Calculated properties

| crystal | symmetry | case | functional | result |
|---|---|---|---|---|
| CsSc3HfGeN3 | Cmcm | - | DFT (PBEsol) | G-modulus 34 GPa; Young's modulus of elasticity 79 GPa |
| monoclinic Ag₂HgSiO₄ | Cc | spin polarization neglected | r2SCAN meta-GGA | formation energy -1.22 eV per atom |